* AsNSr2Zn (P21/m, #11), negative charge carriers (e⁻): r²SCAN + SOC (remark: The undoped crystal's own electrons and holes change the coefficient by 10 μV/K or more up to 10¹⁸ per cm³ at 900 K, and the second set's often at heavier doping and lower temperature too. Those values hang on the gap, and on giving electrons and holes the same relaxation time. r2SCAN usually makes a gap too narrow. HSE06 gives these bands a gap of 1.50 eV) highest power factor normalised by the relaxation time at 300 K 15 ×10¹⁰ W/(m K² s), highest power factor normalised by the relaxation time at 600 K 32 ×10¹⁰ W/(m K² s), highest power factor normalised by the relaxation time at 900 K 46 ×10¹⁰ W/(m K² s)
* AgInMg2Se4 (I-42m, #121), negative charge carriers (e⁻): r²SCAN + SOC highest power factor normalised by the relaxation time at 300 K 1.7 ×10¹⁰ W/(m K² s), highest power factor normalised by the relaxation time at 600 K 4.5 ×10¹⁰ W/(m K² s), highest power factor normalised by the relaxation time at 900 K 8.0 ×10¹⁰ W/(m K² s)
* ordered Bi2Te1.5Se1.5 (Cm, #8), p-type carriers: HSE06 + SOC highest power factor normalised by the relaxation time at 300 K 15 ×10¹⁰ W/(m K² s), highest power factor normalised by the relaxation time at 600 K 29 ×10¹⁰ W/(m K² s), highest power factor normalised by the relaxation time at 900 K 37 ×10¹⁰ W/(m K² s)
* In2P4SnZn (I-42m, #121), negative charge carriers (e⁻): HSE06 + SOC maximum S²σ/τ at 300 K for abs(S) ≥ 100 μV/K 1.2 ×10¹⁰ W/(m K² s), maximum S²σ/τ at 600 K for abs(S) ≥ 100 μV/K 5.4 ×10¹⁰ W/(m K² s)
* AlAsCdSe (R3m, #160), negative charge carriers (e⁻): HSE06 + SOC highest power factor normalised by the relaxation time at 300 K 1.4 ×10¹⁰ W/(m K² s), highest power factor normalised by the relaxation time at 600 K 3.8 ×10¹⁰ W/(m K² s), highest power factor normalised by the relaxation time at 900 K 7.5 ×10¹⁰ W/(m K² s)
* TlIn3F10 (Pmma), holes: r²SCAN + SOC (remark: The holes are so heavy that they may hop rather than move in bands, which the calculation assumes) highest power factor normalised by the relaxation time at 300 K 12 ×10¹⁰ W/(m K² s), highest power factor normalised by the relaxation time at 600 K 18 ×10¹⁰ W/(m K² s), highest power factor normalised by the relaxation time at 900 K 20 ×10¹⁰ W/(m K² s)
* Li4O5Se (C2/c, #15), negative charge carriers (e⁻): HSE06 + SOC highest power factor normalised by the relaxation time at 300 K 3.5 ×10¹⁰ W/(m K² s), highest power factor normalised by the relaxation time at 600 K 9.4 ×10¹⁰ W/(m K² s), highest power factor normalised by the relaxation time at 900 K 16 ×10¹⁰ W/(m K² s)
* GeHg2O4 (Fddd, #70), p-type carriers: r²SCAN + SOC (remark: The undoped crystal's own electrons and holes change the coefficient by 10 μV/K or more up to 10¹⁸ per cm³ at 900 K, and the second set's often at heavier doping and lower temperature too. Those values hang on the gap, and on giving electrons and holes the same relaxation time. r2SCAN usually makes a gap too narrow. HSE06 gives these bands a gap of 2.47 eV) highest power factor normalised by the relaxation time at 300 K 25 ×10¹⁰ W/(m K² s), highest power factor normalised by the relaxation time at 600 K 28 ×10¹⁰ W/(m K² s), highest power factor normalised by the relaxation time at 900 K 27 ×10¹⁰ W/(m K² s)